Calculated properties

r2SCAN on HSE06 geometries gives a hydrogen–oxygen defect pair (Hᵢ–O_C) in 4H-carborundum (P6₃mc) (4H polytype, charge 0, spin 1/2, on the quasi-cubic site of C, about C1 symmetry, nucleus: C with 4 Si at 1.88 to 1.89 Å, 4.66 Å from the atom with the most spin) (remark: this charge is never the stable one; rough, as it's sensitive to the k-mesh; in a test radical the isotropic part was over 25% off the all-electron value) an isotropic ¹³C hyperfine coupling a of 16.9 MHz and an axial ¹³C hyperfine coupling b (A∥ = a + 2b) of 1.34 MHz. r2SCAN on HSE06 geometries gives a hydrogen–vacancy defect pair (Hᵢ–V_C) in carbon (C) (Fd3̄m) (charge 0, spin 3/2, about C3v symmetry, nucleus: C with 1 H at 1.12 Å and 3 C at 1.52 Å, 2.73 Å from the atom with the most spin) (remark: a state with opposed spins is lower; not HSE06's ground state; in a test radical the isotropic part was over 25% off the all-electron value) an isotropic ¹³C hyperfine coupling a of 32.4 MHz and an axial ¹³C hyperfine coupling b (A∥ = a + 2b) of 6.72 MHz.